According to r2SCAN meta-GGA, an O atom (bonded to 3 In and 1 Zn; 3.39 Å from the defect) at an O vacancy with two H 4.1 and 4.2 Å away (charge 0; as two H on metals; the missing O was bonded to 4 In; the metals nearest to the vacant site are In at 2.3 Å, In at 2.6 Å, In at 2.6 Å, In at 2.8 Å and Zn at 3.0 Å) in amorphous In-Zn oxide (In:Zn = 1:2) (remark: not checked against measurements; a learned potential made the glass; with the core hole its sign may differ) has an O 1s binding energy shift in the initial-state approximation, relative to the O mean in the pristine film of 0.39 eV and an O 1s binding energy shift without final-state effects, relative to the same atom in the absence of the defect of 0.10 eV.

At the r2SCAN meta-GGA level, an O atom (bonded to 2 In and 1 Ga; 2.62 Å from the defect) at an O vacancy with one H 3.9 Å away (charge -1; as H on metal; the missing O was bonded to 1 In, 2 Ga and 1 Zn; the metals nearest to the vacant site are Ga at 1.8 Å, In at 2.0 Å, In at 2.2 Å, Zn at 2.5 Å and In at 3.2 Å) in amorphous In-Ga-Zn-O (In:Ga:Zn = 1:2:1) (remark: not checked against measurements; a learned potential made the glass; the structure isn't a minimum in HSE06; metals trap two of the electrons, and in HSE06 such forms are almost never as stable as charge +1; without the cell's charged background, about 0.2 eV higher per unit of positive charge; with the core hole its sign may differ) shows an O 1s binding energy shift in the initial-state approximation, relative to the O mean in the pristine film of -0.54 eV and an O 1s binding energy shift without final-state effects, relative to the same atom in the absence of the defect of -0.21 eV.

At the r2SCAN meta-GGA level, an O atom (bonded to 4 In; 2.96 Å from the defect) at an O vacancy holding one H (charge +1; as H on metal; the missing O was bonded to 2 In and 2 Zn; nearest metals Zn at 2.2 Å, Zn at 2.3 Å, In at 2.3 Å, In at 2.6 Å and In at 3.0 Å) in amorphous In-Zn oxide (In:Zn = 2:1) (remark: not checked against measurements; a learned potential made the glass; without the cell's charged background, about 0.2 eV higher per unit of positive charge; with the core hole its sign may differ) shows an O 1s binding energy shift in the initial-state approximation, relative to the O mean in the pristine film of -0.07 eV and an O 1s binding energy shift without final-state effects, relative to the same atom in the absence of the defect of -0.04 eV.

At the r2SCAN meta-GGA level, an O atom (neighbours Ga at 1.81 Å (which has 4 O), Zn at 1.94 Å (4 O), Zn at 2.02 Å (4 O), Zn at 2.21 Å (4 O)) in amorphous Ga-Zn oxide (Ga:Zn = 1:2) (defect-free, quenched sample 4) (remark: not checked against measurements; a learned potential made the glass) shows an O 1s binding energy shift in the initial-state approximation, relative to the O mean in the pristine film of 0.11 eV.

According to r2SCAN meta-GGA, an O atom (bonded to 3 Ga and 1 Zn; to 2 Ga and 2 Zn without the defect; 3.92 Å from the defect) at an O vacancy holding two H (charge +2; as one H on metal and a hydroxyl; the missing O was bonded to 2 Ga and 1 Zn; nearest metals Ga at 1.5 Å, Zn at 2.4 Å, Ga at 2.5 Å, Zn at 3.1 Å and Zn at 3.3 Å) in amorphous GaZnO_x (Ga/Zn = 1/1) (remark: not checked against measurements; a learned potential made the glass; without the cell's charged background, about 0.2 eV higher per unit of positive charge; with the core hole its sign may differ) has an O 1s binding energy shift in the initial-state approximation, relative to the O mean in the pristine film of -0.40 eV and an O 1s binding energy shift without final-state effects, relative to the same atom in the absence of the defect of 0.34 eV.

At the r2SCAN meta-GGA level, an O atom (bonded to 4 Zn; 3.08 Å from the defect) at interstitial H (charge -1; as a hydroxyl; nearest metals Zn at 2.3 Å, Zn at 2.5 Å, Zn at 2.7 Å, In at 2.7 Å and In at 2.7 Å) in amorphous InZnO_x (In/Zn = 1/3) (remark: not checked against measurements; a learned potential made the glass; it may ionize in a larger cell; metals trap two of the electrons, and in HSE06 such forms are almost never as stable as charge +1; without the cell's charged background, about 0.2 eV higher per unit of positive charge; with the core hole its sign may differ) shows an O 1s binding energy shift in the initial-state approximation, relative to the O mean in the pristine film of 0.07 eV and an O 1s binding energy shift without final-state effects, relative to the same atom in the absence of the defect of -0.29 eV.

According to r2SCAN meta-GGA, an O atom (bonded to 1 In and 2 Ga; 2.72 Å from the defect) at interstitial H (charge -1; as H on metal; nearest metals Ga at 1.5 Å, In at 2.2 Å, Ga at 2.7 Å, Ga at 3.1 Å and Ga at 3.2 Å) in amorphous InGaO_x (In/Ga = 1/5) (remark: not checked against measurements; a learned potential made the glass; usually not the lowest form at this charge; without the cell's charged background, about 0.2 eV higher per unit of positive charge; with the core hole its sign may differ) has an O 1s binding energy shift in the initial-state approximation, relative to the O mean in the pristine film of -0.07 eV and an O 1s binding energy shift without final-state effects, relative to the same atom in the absence of the defect of -0.02 eV.

At the r2SCAN meta-GGA level, an O atom (bonded to 2 Ga and 2 Zn; to 3 Ga and 1 Zn without the defect; 2.79 Å from the defect) at interstitial H (charge -1; as a hydroxyl; nearest metals Zn at 2.4 Å, Ga at 2.5 Å, In at 2.6 Å, Zn at 2.7 Å and Zn at 2.7 Å) in amorphous In-Ga-Zn-O (In:Ga:Zn = 1:4:1) (remark: not checked against measurements; a learned potential made the glass; it may ionize in a larger cell; metals trap two of the electrons, and in HSE06 such forms are almost never as stable as charge +1; without the cell's charged background, about 0.2 eV higher per unit of positive charge; with the core hole its sign may differ) shows an O 1s binding energy shift in the initial-state approximation, relative to the O mean in the pristine film of -0.01 eV and an O 1s binding energy shift without final-state effects, relative to the same atom in the absence of the defect of 0.14 eV.

According to r2SCAN meta-GGA, an O atom (bonded to 1 In and 3 Zn; 3.23 Å from the defect) at an O vacancy (charge 0; the missing O was bonded to 1 In and 2 Zn; nearest metals Zn at 1.6 Å, Zn at 1.6 Å, In at 1.8 Å, In at 3.1 Å and In at 3.6 Å) in amorphous In-Zn oxide (In:Zn = 5:1) (remark: not checked against measurements; a learned potential made the glass; with the core hole its sign may differ) has an O 1s binding energy shift in the initial-state approximation, relative to the O mean in the pristine film of 0.09 eV and an O 1s binding energy shift without final-state effects, relative to the same atom in the absence of the defect of 0.07 eV.

According to r2SCAN meta-GGA, an O atom (bonded to 2 In and 1 Ga; 2.91 Å from the defect) at interstitial H (charge -1; as H on metal; nearest metals Ga at 1.6 Å, In at 2.3 Å, Zn at 2.7 Å, In at 2.8 Å and In at 3.3 Å) in amorphous In-Ga-Zn-O (In:Ga:Zn = 3:2:1) (remark: not checked against measurements; a learned potential made the glass; usually not the lowest form at this charge; without the cell's charged background, about 0.2 eV higher per unit of positive charge; with the core hole its sign may differ) has an O 1s binding energy shift in the initial-state approximation, relative to the O mean in the pristine film of -0.09 eV and an O 1s binding energy shift without final-state effects, relative to the same atom in the absence of the defect of -0.17 eV.

According to r2SCAN meta-GGA, an O atom (bonded to 1 In, 1 Ga and 2 Zn; 3.73 Å from the defect) (the higher in shift of 2 such) at an O vacancy (charge +2; the missing O was bonded to 2 In and 1 Zn; nearest metals In at 1.7 Å, In at 2.4 Å, Zn at 2.8 Å, Ga at 3.1 Å and Zn at 3.5 Å) in amorphous In-Ga-Zn-O (In:Ga:Zn = 2:1:2) (remark: not checked against measurements; a learned potential made the glass; without the cell's charged background, about 0.2 eV higher per unit of positive charge; with the core hole its sign may differ) has an O 1s binding energy shift in the initial-state approximation, relative to the O mean in the pristine film of 0.54 eV and an O 1s binding energy shift without final-state effects, relative to the same atom in the absence of the defect of 0.30 eV.

According to r2SCAN meta-GGA, an O atom (bonded to 3 Ga; 2.50 Å from the defect) at an O vacancy (charge +2; the missing O was bonded to 3 Ga; nearest metals Ga at 1.8 Å, Ga at 2.0 Å, Ga at 2.4 Å, Ga at 3.2 Å and Ga at 3.2 Å) in amorphous GaZnO_x (Ga/Zn = 5/1) (remark: not checked against measurements; a learned potential made the glass; without the cell's charged background, about 0.2 eV higher per unit of positive charge; with the core hole its sign may differ) has an O 1s binding energy shift in the initial-state approximation, relative to the O mean in the pristine film of 0.19 eV and an O 1s binding energy shift without final-state effects, relative to the same atom in the absence of the defect of 0.40 eV.